Simulation summary

Crystal	Space group	Method	Energy relative to the P63/m structure [meV/atom]
willemite-II Si3N4	I-43d	PET-MAD-S 1.6+D3(BJ) (machine-learned potential)	82.67